DFT results

Within r2SCAN+rVV10 on rescaled rev-vdW-DF2 geometries, subsurface interstitial B under the Si/Ti-terminated C54-TiSi2(131) surface (axes a < b < c, 1.4 B atoms/nm², most stable site 2.15 to 4.3 Å deep) (remark: the same calculation in rev-vdW-DF2 missed its lab check on pure metals) is found to have an energy change on absorbing one boron atom from BH3 gas, leaving 3/2 H2 in the gas phase (negative if energy is released) of -0.50 eV and a relative energy (on-surface boron taken as zero) of 0.31 eV.
subsurface interstitial C under the stepped Ru(10-15) surface (1.0 C atoms/nm², most stable site 2.15 to 4.3 Å deep) was studied in BEEF-vdW on rescaled rev-vdW-DF2 geometries (remark: the same calculation in rev-vdW-DF2 missed its lab check on pure metals), where its ΔE_abs of C vs. gas-phase CH4 − 2 H2 (negative = exothermic) equals 2.68 eV and its relative energy (on-surface carbon taken as zero) equals 1.49 eV.
Within rev-vdW-DF2, interstitially dissolved O in the subsurface region of Ti5Si3(0001) terminated by Si and Ti (2.1 O atoms/nm², most stable site 2.15 to 4.3 Å deep) (remark: this method missed its lab check on pure metals) is found to have an absorption energy E_abs (O from gaseous H2O minus H2, negative values exothermic) of -3.62 eV and a relative energy (on-surface oxygen taken as zero) of -0.42 eV.
subsurface interstitial Si under the stepped Mo(321) surface (1.8 Si atoms/nm², most stable site 2.15 to 4.3 Å deep) was studied in RPBE on rescaled rev-vdW-DF2 geometries (remark: the same calculation in rev-vdW-DF2 missed its lab check on pure metals; metastable, as a structure with a displaced host atom lies over 1 eV lower), where its absorption energy (Si taken from solid Si, negative if exothermic) equals 5.00 eV and its relative energy (on-surface silicon taken as zero) equals 6.48 eV.
Si-terminated PtSi(011) with subsurface interstitial Cl (axes b < a < c, 1.3 Cl atoms/nm², most stable site 2.37 to 4.73 Å deep) was studied in r2SCAN+rVV10 on rescaled rev-vdW-DF2 geometries (remark: the same calculation in rev-vdW-DF2 missed its lab check on pure metals; metastable, as a structure with a displaced host atom lies lower), where its Cl absorption energy relative to gas-phase HCl − ½ H2 (negative = exothermic) equals 5.43 eV and its relative energy (on-surface chlorine taken as zero) equals 7.14 eV.
fluorine interstitial in the subsurface region of Rh(110) (1.6 F atoms/nm², most stable site 2.15 to 4.3 Å deep) was studied in BEEF-vdW on rescaled rev-vdW-DF2 geometries (remark: the same calculation in rev-vdW-DF2 missed its lab check on pure metals), where its F absorption energy relative to gas-phase HF − ½ H2 (negative = exothermic) equals 5.07 eV and its relative energy (on-surface fluorine taken as zero) equals 5.26 eV.
carbon interstitial in the subsurface region of W(100) (1.2 C atoms/nm², most stable site 2.15 to 4.3 Å deep) was studied in rev-vdW-DF2 (remark: this method missed its lab check on pure metals), where its ΔE_abs of C vs. gas-phase CH4 − 2 H2 (negative = exothermic) equals 2.62 eV and its relative energy (on-surface carbon taken as zero) equals 2.93 eV.
Within r2SCAN+rVV10 on rescaled rev-vdW-DF2 geometries, Sc-terminated ScSi(010) with subsurface interstitial F (axes c < a < b, 1.7 F atoms/nm², most stable site 2.15 to 4.3 Å deep) (remark: the same calculation in rev-vdW-DF2 missed its lab check on pure metals) is found to have a F absorption energy relative to gas-phase HF − ½ H2 (negative = exothermic) of -0.84 eV and a relative energy (on-surface fluorine taken as zero) of 1.61 eV.
Within BEEF-vdW on rescaled rev-vdW-DF2 geometries, subsurface interstitial S under the stepped Ir(211) surface (1.4 S atoms/nm², most stable site 2.15 to 4.3 Å deep) (remark: the same calculation in rev-vdW-DF2 missed its lab check on pure metals; metastable, as a structure with a displaced host atom lies over 1 eV lower) is found to have an absorption energy E_abs (S from gaseous H2S minus H2, negative values exothermic) of 4.47 eV and a relative energy (on-surface sulfur taken as zero) of 6.76 eV.
Si-terminated NbSi2(10-12) with subsurface interstitial N (1.0 N atoms/nm², most stable site 2.15 to 4.3 Å deep) was studied in RPBE on rescaled rev-vdW-DF2 geometries (remark: the same calculation in rev-vdW-DF2 missed its lab check on pure metals), where its energy change on absorbing one nitrogen atom from NH3 gas, leaving 3/2 H2 in the gas phase (negative if energy is released) equals 2.56 eV and its relative energy (on-surface nitrogen taken as zero) equals 2.55 eV.